Task: estimate the HISS result for a regular Si atom (as a self-trapping site) near the interface of monoclinic HfO2(001) on amorphous SiO2 (a-SiO₂ side, 0.6 Å from interface 1, site with 4 O nearest neighbors) (remark: one site in one model; a metastable level in HSE06; the carrier is trapped on other atoms nearby; involves a charge at which the stack's own anions bond to each other; the same calculation in HSE06 missed its lab check).
Answer: thermodynamic transition level ε(+2/+1) referenced to the valence band maximum of monoclinic HfO₂ 1.89 eV